First-principles data

Q: What does PBEsol give for AgCdCO3H (P-6m2, hexagonal)?
A: The formation energy from the elements is -0.7 eV atom⁻¹.

Q: What does MACE-MPA-0 (machine-learned potential) give for Mo2CrTiN4 (P-3m1, trigonal)?
A: The formation energy from the elements is -0.7 eV atom⁻¹.

Task: estimate the MACE-MPA-0 (machine-learned potential) result for Dy2Pd3ZnSi4 (P-4m2, tetragonal).
Answer: formation energy from the elements -0.8 eV atom⁻¹

Q: What does HSE06 give for Cd2SnCuSe4 (Imm2) (remark: doubtful: it includes the strain energy of another functional's geometry)?
A: The formation energy from the elements is -0.2 eV atom⁻¹.

Q: What does SevenNet-0 (machine-learned potential) give for Mg4ScAlO7 (P63/mmc)?
A: The formation energy from the elements is -2.9 eV atom⁻¹.

Task: estimate the r2SCAN result for Cu2Sn3ZnO6 (P4mm, tetragonal) (remark: doubtful: it includes the strain energy of another functional's geometry).
Answer: formation energy from the elements -1.0 eV atom⁻¹

Q: What does MS-PBEl give for TaNbCN (C2) (remark: doubtful: it includes the strain energy of another functional's geometry)?
A: The formation energy from the elements is -0.7 eV atom⁻¹.

Q: What does PBEsol give for HfMoW2O10 (Cm)?
A: The formation energy from the elements is -2.4 eV atom⁻¹.